- tetragonal Pt₂Si (I4/mmm, tetragonal), freestanding [110]-oriented nanowire, 0.46 nm in diameter,, 6 atoms per unit cell, composition Pt₄Si₂: r2SCAN bond deficit of the ideal cut normalised to the bulk bond count (r_cut = 2.97 Å) 42 %, proportion of under-coordinated atoms in the unrelaxed, as-cut geometry 100 %
- cubic OsAl (Pm-3m, cubic), freestanding [110]-oriented nanowire, 0.8 nm in diameter,, 16 atoms per unit cell, composition Al₈Os₈: r2SCAN bond deficit of the ideal cut normalised to the bulk bond count (r_cut = 3.12 Å) 34 %, proportion of under-coordinated atoms in the unrelaxed, as-cut geometry 88 %
- orthorhombic TiSi₂ (Fddd, orthorhombic), freestanding [100]-oriented nanowire, 2.03 nm in diameter,, a shortest and c longest, Ti₃₇Si₇₄ per period, 111 atoms in total: r2SCAN bond deficit of the ideal cut normalised to the bulk bond count (r_cut = 3.06 Å) 12 %, proportion of under-coordinated atoms in the unrelaxed, as-cut geometry 41 %
- orthorhombic PdSi (Pnma, orthorhombic), freestanding [010]-oriented nanowire, 0.47 nm in diameter,, 4 atoms per unit cell, composition Pd₂Si₂: r2SCAN bond deficit of the ideal cut normalised to the bulk bond count (r_cut = 2.93 Å) 56 %, proportion of under-coordinated atoms in the unrelaxed, as-cut geometry 100 %